Calculated properties

According to PBE+D3(BJ), a sheet of Mn2VSbTe5 (P3m1) (1 layer) has a total magnetic moment per atom of 1.26 μB per atom.

According to LDA, the (001) surface of Fe (Fm-3m) (3.4 Å film) has a total magnetic moment per atom of 2.61 μB per atom.

At the RPBE level, CdMn₃Te₄ (P-3m1) (remark: not the ground state) shows a total magnetic moment per atom of 1.65 μB per atom.

At the GGA-PBEsol level, CoNiPd₂ (Pmm2) shows a total magnetic moment per atom of 0.79 μB per atom.

At the WC level, RuCoRh (P3m1) shows a total magnetic moment per atom of 0.45 μB per atom.

According to WC, a film, in (110) orientation, of CoPt (~11 Å thick) has a total magnetic moment per atom of 1.15 μB per atom.

According to r2SCAN+D3(BJ), CdI2-type cobalt dioxide has a total magnetic moment per atom of 0.33 μB per atom.

According to WC, the RhCo (10-10) surface (P6₃/mmc) (6.8 Å slab) has a total magnetic moment per atom of 1.20 μB per atom.

According to GGA-PBEsol, the (0001) surface of hcp Ni (P63/mmc) (22.1 Å film) has a total magnetic moment per atom of 0.67 μB per atom.

At the GGA-PBE level, spinel CdFe2O4 (Fd-3m) (remark: doubtful) shows a total magnetic moment per atom of 1.41 μB per atom.

At the GGA-PBE level, the Pd₂Ni₃ (100) surface (C2/m) (7.4 Å slab) shows a total magnetic moment per atom of 0.61 μB per atom.

At the GGA-PBE level, L10 NiMn shows a total magnetic moment per atom of 2.19 μB per atom.